crystal  symmetry  system  functional  result
monoclinic Fe3B7O14  Cc, No. 9  temperature: 300 K  r2SCAN+U  cubic forces at classical thermal displacements percent of harmonic 11; four phonon percent of heat carrying phonons scattering 3; tunnelling percent of conductivity 5
tetragonal RhVO4  I41md, No. 109  -  r2SCAN  formation energy -1.83 eV per atom
monoclinic ordered CdGeAs1.5P0.5  C2, No. 5  -  r2SCAN+rVV10  mean phonon frequency (Cd) 101 cm-1; mean phonon frequency (Ge) 189 cm-1; mean phonon frequency (As) 176 cm-1; mean phonon frequency (P) 292 cm-1
BaSrTe2  R-3m  electrons  r2SCAN + spin-orbit coupling  Seebeck coefficient at 600 K (doping 1e+18 per cm³) -577 μV/K; Seebeck coefficient at 600 K (doping 1e+19 per cm³) -379 μV/K; Seebeck coefficient at 600 K (doping 1e+20 per cm³) -191 μV/K; Seebeck coefficient at 600 K (doping 1e+21 per cm³) -59 μV/K